DFT results

a study of an altermagnet's splitting in HSE06 (with r²SCAN+U+rVV10's k-mesh correction) gives KMnI3 in Pnma (remark: from a coarse k-mesh) a mean altermagnetic splitting in HSE06 of 0.013 eV.